DFT results

With r2SCAN, we obtain for GdCuPb (P63/mmc) an electrons per atom (filled shells, Pb 6s) of 1.5, a band centre from the Fermi level (filled shells, Pb 6s) of -9.25 eV, an electrons per atom (filled shells, Pb 6p) of 3.3 and a band centre from the Fermi level (filled shells, Pb 6p) of -2.39 eV.